With HSE06, we obtain for CuIn<sub>3</sub>Sb<sub>2</sub>Te<sub>2</sub> (#115) an E<sub>f</sub> of -0.32 eV per atom.

Calculations on BiAsTeSe<sub>2</sub> (#160) with r2SCAN+rVV10, from the elastic constants yield a longitudinal sound velocity v<sub>l</sub> (polycrystalline average) of 3.09 km/s, a polycrystalline transverse sound velocity of 1.81 km/s and a Debye temperature θ<sub>D</sub> calculated from elastic constants of 189 K.

With r2SCAN+rVV10, we obtain for the (10-14) facet of SnAs<sub>3</sub> (#166) a work function of 4.70 eV.

With r2SCAN, we obtain for ScRuGa<sub>2</sub> (#11) (face: (0 0 1), rich: Ga) a surface energy of the most stable (001) termination in the Ga-rich limit of 1.20 J/m^2 and a WF of the (001) termination with the lowest surface energy at the Ga-rich chemical potential limit of 3.56 eV.

Calculations on Ta<sub>2</sub>CuGa<sub>3</sub> (#194) with r2SCAN yield a cell volume per atom of 14.6 Å³/atom.

Calculations on LiSrP (#194) with DD-r2SCANH with spin-orbit coupling yield a calculated electronic band gap of 2.42 eV.

With r2SCAN, we obtain for the (110) facet of Zr<sub>2</sub>MoIn (#123) (remark: on (110), next to Mo and Zr) a r2SCAN energy of NH<sub>3</sub> fragments coadsorbed on neighboring sites of -2.53 eV.

Measurements on CaTiO3 (Pnma) find a density of 4 g/cm³. With r2SCAN+U+rVV10, we obtain for orthorhombic calcium titanate (#62) a density of 4.07 g/cm^3 and an E<sub>hull</sub> (compound itself excluded from the hull) of -40 meV/atom.

With optB86b-vdW, we obtain for ordered Ge<sub>0.875</sub>Si<sub>0.125</sub>F<sub>4</sub> (#217) a density of 2.95 g/cm^3 and an E<sub>hull</sub> (compound itself excluded from the hull) of 0 meV/atom.

With RPBE, we obtain for the (102) surface of CuZn2GaTe4 (I-42m) a ΔE_H (RPBE) of 0.43 eV.

With r2SCAN+rVV10, we obtain for CaZrNi<sub>2</sub>As<sub>2</sub> (#164) a bulk modulus K of 112 GPa.

With r2SCAN, we obtain for the (100) facet of Rh<sub>2</sub>ZrGa (#139) a work function of 4.08 eV.